[r²SCAN] ordered Cd0.25Mg0.75O in P3m1 (remark: doubtful: it includes the strain energy of another functional's geometry): E_f = -2.4 eV/atom
[MACE-MPA-0 (machine-learned potential)] ScInSe3 in Cm: E_f = -1.1 eV/atom